Computed values

CdMg3S3Te (P3m1, #156) by r²SCAN => lattice constant a 4.187 Å, lattice constant c 13.59 Å, density 3.292 g/cm³, mean distance to the nearest neighbour 2.505 Å, shortest distance from S to its first shell of neighbours 2.443 Å, longest distance from S to its first shell of neighbours 2.557 Å
CdCl6HgK2 (P4/mmm, #123), pressure: 4.5 GPa by PBEsol => lattice constant a 5.021 Å, lattice constant c 10.08 Å, density 3.946 g/cm³, mean distance to the nearest neighbour 2.705 Å
IrPd2Si4Ti (Pm, #6), (001) plane strained biaxially by +2% by PBEsol => lattice constant a 5.294 Å, lattice constant b 3.950 Å, lattice constant c 6.030 Å, density 8.180 g/cm³, mean distance to the nearest neighbour 2.477 Å, shortest distance from Ti to its first shell of neighbours 2.541 Å
Mn3SiTi2 (P63/mmc, #194) by PBE => lattice constant a 4.765 Å, lattice constant c 7.794 Å
B3N2P (Cm, #8), [010] axis strained uniaxially by -2.4% by PBEsol => lattice constant a 10.20 Å, lattice constant b 2.695 Å, lattice constant c 6.783 Å, density 3.388 g/cm³, mean distance to the nearest neighbour 1.628 Å, shortest distance from B to its first shell of neighbours 1.548 Å
ordered Sc0.5Ga0.5N (P-3m1, #164) by PBEsol => lattice constant a 3.089 Å, lattice constant c 14.99 Å, density 5.741 g/cm³, mean distance to the nearest neighbour 2.169 Å
C3Ta2Zr (P21/m, #11), [001] axis strained uniaxially by +0.5% by r²SCAN => lattice constant a 5.560 Å, lattice constant b 3.201 Å, lattice constant c 7.889 Å, density 11.57 g/cm³, mean distance to the nearest neighbour 2.246 Å, shortest distance from Ta to its first shell of neighbours 2.229 Å
ordered Mg0.5Zn0.5O (P3m1, #156) by PBEsol => lattice constant a 3.263 Å, lattice constant c 15.44 Å, density 4.258 g/cm³, mean distance to the nearest neighbour 1.973 Å